[r²SCAN] TlSnSbS3 in Cc: total magnetic moment per atom = 0.0 Bohr magnetons per atom
[r2SCAN+rVV10] Tl₃AuBa in I4mm, no. 107: total magnetic moment per atom = 0.0 Bohr magnetons per atom
[r2SCAN+U] NiZnF₆ in P312, no. 149: total magnetic moment per atom = 0.0 Bohr magnetons per atom
[r²SCAN] IrTaSi in Pnma, no. 62: total magnetic moment per atom = 0.0 Bohr magnetons per atom
[r²SCAN] scandium trifluoride (ScF₃) in Pnma, no. 62: total magnetic moment per atom = 0.0 Bohr magnetons per atom
[r2SCAN+rVV10] RhRuMgSb in P4/nmm, no. 129: total magnetic moment per atom = 0.0 Bohr magnetons per atom
[r²SCAN] Tl₄Hg₂TmNa in P4/mmm, no. 123 (remark: 4f moments left out): total magnetic moment per atom = 0.0 Bohr magnetons per atom
[r2SCAN+rVV10] CaPoF₆ in R-3, no. 148: total magnetic moment per atom = 0.0 Bohr magnetons per atom
[r2SCAN+rVV10] Al₅AsO₉ in Cmc2₁, no. 36: total magnetic moment per atom = 0.0 Bohr magnetons per atom
[r²SCAN] GaCuCa in Imm2, no. 44: total magnetic moment per atom = 0.0 Bohr magnetons per atom
[HSE06] KBaCl3 in P3m1: total magnetic moment per atom = 0.0 Bohr magnetons per atom
[r²SCAN] CuRhH₃ in P3m1, no. 156: total magnetic moment per atom = 0.0 Bohr magnetons per atom
[r²SCAN] Ag₂RbHS₂ in I4mm, no. 107: total magnetic moment per atom = 0.0 Bohr magnetons per atom
[r²SCAN] Nb2GeB2 in R-3m: total magnetic moment per atom = 0.0 Bohr magnetons per atom
[r2SCAN+rVV10] Pb₆CdBa₄ in P-6m2, no. 187: total magnetic moment per atom = 0.0 Bohr magnetons per atom
[HSE06] NbCaAsSe in P6₃mc, no. 186: total magnetic moment per atom = 0.0 Bohr magnetons per atom
[r²SCAN] InTaP₂O₈ in P2₁/c, no. 14: total magnetic moment per atom = 0.0 Bohr magnetons per atom
[r²SCAN] KTi2OS2 in P4/mmm: total magnetic moment per atom = 0.0 Bohr magnetons per atom
[r²SCAN] Ag2PbI4 in I422: total magnetic moment per atom = 0.0 Bohr magnetons per atom
[HSE06] NbTaK₂O₆ in R3m, no. 160: total magnetic moment per atom = 0.0 Bohr magnetons per atom
[r2SCAN+rVV10] HfCu₂Tl₂Te₄ in C222, no. 21: total magnetic moment per atom = 0.0 Bohr magnetons per atom
[r2SCAN+rVV10] NaGeNbO5 in Cc: total magnetic moment per atom = 0.0 Bohr magnetons per atom
[r²SCAN] HgCl2 in Pnma: total magnetic moment per atom = 0.0 Bohr magnetons per atom
[r²SCAN] fluorite-type cobalt dihydride: total magnetic moment per atom = 0.0 Bohr magnetons per atom